Formula  Symmetry  Theory  Theoretical density [g/cc]  Mean NN distance [Å]  Cell length a [Å]  Average distance from the Mg site to its 4 nearest neighbors [Å]
NaMgSb  F-43m  r2SCAN  3.368  3.003  6.934  3.003